DFT results

3C-SiC, point defect Re$_{Si}$ | r2SCAN with HSE06 band edges | (3+/2+) defect level above the top of the valence band 0.08 eV | (2+/+) defect level above the top of the valence band 0.48 eV | (2+/+) defect level below the bottom of the conduction band 1.75 eV | (+/0) defect level above the top of the valence band 2.23 eV | (+/0) defect level below the bottom of the conduction band 0.00 eV
3R-MoTe$_2$, point defect Mo$_{i}$ | DD-RSH-CAM (remark: further charges may be stable) | (2+/+) defect level above the top of the valence band 0.28 eV | (2+/+) defect level below the bottom of the conduction band 0.90 eV
Se2S in C2, O on S's site | HSE06 | (0/−) defect level above the top of the valence band 1.84 eV | (0/−) defect level below the bottom of the conduction band 0.21 eV | (−/2−) defect level above the top of the valence band 1.90 eV | (−/2−) defect level below the bottom of the conduction band 0.15 eV
Ga$_2$S$_3$ in Imm2, point defect Ga$_{S}$, 4d position, fractional coordinates 0, 0.33, 0.24 | HSE06 (remark: further charges may be stable) | (+/−) defect level above the top of the valence band 1.11 eV | (+/−) defect level below the bottom of the conduction band 1.47 eV
Cu$_2$CaS$_2$ in P$\bar{3}$m1, point defect Cu$_{i}$ | DD-RSH-CAM | (+/0) defect level above the top of the valence band 2.72 eV | (+/0) defect level below the bottom of the conduction band 0.24 eV
C$_{32}$H$_{28}$F$_6$N$_8$O$_4$Zn in P$\bar{1}$, point defect V$_{H}$ | HSE06 (remark: further charges may be stable) | (0/−) defect level above the top of the valence band 3.71 eV | (0/−) defect level below the bottom of the conduction band 1.56 eV
GaSc$_3$Te$_6$ in Cmc2$_1$, point defect V$_{Sc}$, Wyck. 8b, frac. coords. 0.18 0.4 0.11 | HSE06 (remark: further charges may be stable) | (+/−) defect level above the top of the valence band 0.29 eV | (+/−) defect level below the bottom of the conduction band 0.76 eV | (−/3−) defect level above the top of the valence band 0.55 eV | (−/3−) defect level below the bottom of the conduction band 0.50 eV
beta-Si$_3$N$_4$ in P6$_3$/m, V$_{N}$–O$_{N}$ | HSE06 | (2+/0) defect level above the top of the valence band 2.00 eV | (2+/0) defect level below the bottom of the conduction band 3.77 eV | (0/−) defect level above the top of the valence band 4.15 eV | (0/−) defect level below the bottom of the conduction band 1.62 eV
Zn$_4$O$_9$As$_2$ in P2$_1$/c, point defect Zn$_{As}$, Wyckoff position 4e at (0.34, 0.5, 0.73) | r2SCAN with HSE06 band edges | (2+/+) defect level above the top of the valence band 0.37 eV | (2+/+) defect level below the bottom of the conduction band 3.43 eV | (+/0) defect level above the top of the valence band 0.60 eV | (+/0) defect level below the bottom of the conduction band 3.20 eV | (2−/3−) defect level above the top of the valence band 2.15 eV | (2−/3−) defect level below the bottom of the conduction band 1.65 eV
Sn$_2$P$_2$Se$_6$ in P2$_1$/c, point defect Sb$_{Se}$, Wyckoff position 4e at (0.29, 0.7, 0.96) | HSE06 | (3+/−) defect level above the top of the valence band 0.62 eV | (3+/−) defect level below the bottom of the conduction band 1.09 eV
Ca5ZnO6 in C2/m, Zn vacancy | r2SCAN with HSE06 band edges | (−/2−) defect level above the top of the valence band 1.22 eV | (−/2−) defect level below the bottom of the conduction band 3.92 eV
Zn$_3$HgSe$_4$ in Pmn2$_1$, point defect Fe$_{Zn}$, Wyck. 2a, frac. coords. 0 0.83 0.49 | HSE06 | (+/0) defect level above the top of the valence band 0.28 eV | (+/0) defect level below the bottom of the conduction band 1.41 eV
HfZrO4 in Pc, Al on Hf's site next to Ta on Hf's site, an ordered alloy | HSE06 (remark: the host may rearrange around Al_Hf–Ta_Hf(+2)) | (2+/+) defect level above the top of the valence band 0.40 eV | (2+/+) defect level below the bottom of the conduction band 5.18 eV
rh-In$_2$O$_3$, point defect O$_{i}$ | DD-RSH-CAM | (2+/+) defect level above the top of the valence band 0.79 eV | (2+/+) defect level below the bottom of the conduction band 2.91 eV | (+/0) defect level above the top of the valence band 1.67 eV | (+/0) defect level below the bottom of the conduction band 2.03 eV
alpha-Al$_2$O$_3$ in R$\bar{3}$c, O$_{i}$–C$_{Al}$ | HSE06 (remark: the host may rearrange around C_Al–O_i(+3)) | (3+/2+) defect level above the top of the valence band 0.51 eV | (3+/2+) defect level below the bottom of the conduction band 7.60 eV
CdBeGe$_2$P$_4$ in I$\bar{4}$, point defect Al$_{Ge}$, Wyck. 2b, frac. coords. 0 0 0.5 | HSE06 | (0/−) defect level above the top of the valence band 0.04 eV | (0/−) defect level below the bottom of the conduction band 1.68 eV